DFT results

| crystal | symmetry | system | theory | mean atomic volume [Å³ per atom] |
|---|---|---|---|---|
| cubic CuCo5Se8 | F-43m | - | DFT-r2SCAN | 17.7 |
| monoclinic Li4Ca3Si2N6 | C2/m | - | DFT-r2SCAN | 11.2 |
| Sc3HfSn8 | C222 | - | DFT-r2SCAN | 23.1 |
| tetragonal Ca4YO5 | I4/mmm | - | DFT-r2SCAN | 13.7 |
| CaVSi2O6 | C2/c | - | r2SCAN+U | 11.3 |
| K3SrCaY3Mn4O16 | P21/m | - | DFT-r2SCAN | 12.4 |
| cubic La27AcAs26 | Pm-3m | NM calculation | r2SCAN+rVV10 | 26.2 |
| hexagonal Ti5AlSb3 | P63/mcm | - | DFT-r2SCAN | 17.9 |
| L12 CeAl3 | - | - | DFT-r2SCAN | 20.4 |
| hexagonal Ca3Pd15Bi2 | P-6m2 | - | DFT-r2SCAN | 17.1 |
| tetragonal K6Li4Ba5Mg5H30 | I-4 | - | DFT-r2SCAN | 14.2 |
| rhombohedral YbY2HfSe6 | R3 | - | DFT-r2SCAN | 27.6 |